DFT results

Task: estimate the PBEsol result for a (11-20) slab of O3-LiMoO2 (5.5-Å-thick slab).
Answer: IP 3.15 eV

Q: What does r²SCAN give for LaIrP [I41md]?
A: The mean density of states in a window of roughly ±0.2 eV centred on EF is 0.546 states/eV per atom.

Task: estimate the SevenNet-l3i5 (machine-learned potential) result for the (010) surface of Ta2O5 [Cmmm] (19.5 Å film).
Answer: surface energy per unit area 0.65 J/m2

Q: What does PBE give for As1 Mn1 Sb1 Ti1 [No. 156]?
A: The calculated bandgap is 0.00 eV.

Q: What does mBJ give for O8 Sn3 Zn2 [No. 186]?
A: The calculated maximum gap around the Fermi energy is 3.233 eV and the calculated energy separation between the highest filled and lowest empty states is 3.233 eV.

Q: What does PBE give for a neutral Te vacancy (next to 4 La and 1 Lu) in a sheet of LuLaTe6 (32-atom cell) (remark: doubtful)?
A: The work function is 4.53 eV.

Task: estimate the LDA result for a Br_Se center in a sheet of S3 Se1 Ta1 W1 (Br doping level: 16.7%).
Answer: mean density of states in a window of roughly ±0.4 eV centred on EF 0.410 states/eV per atom

Q: What does LDA give for a Zn_i^× center in Li1 Sb1 Zn1 [No. 36] (24-atom supercell)?
A: The greatest distance moved by any host atom is 2.161 angstrom.